We ran HSE on the Sb_Sn-Al_Sn associate in rutile SnO2 (charge +1, spin 1/2, about C1 symmetry, nucleus: Sn with 6 O at 2.03 to 2.22 Å, 2.22 Å from the atom with the most spin, the higher in isotropic coupling's size of 2 such) (remark: the isotropic part lacks core polarization) and found that its isotropic ¹¹⁹Sn hyperfine coupling constant A_iso is 108 MHz and its axial component b of the tin-119 hyperfine tensor (A∥ = A_iso + 2b) is 6.32 MHz.